Simulation summary

Crystal; System; Theory; Remark; ¹⁷O quadrupolar coupling constant C_Q [MHz]
a-InGaZnO4 model prepared by cooling at 3 K/ps; O atom (bonded to 1 In, 1 Ga and 2 Zn at 1.98 to 2.22 Å), defect-free, quenched sample 7; r2SCAN with semicore states; "such values missed their lab check; a learned potential made the glass"; 2.35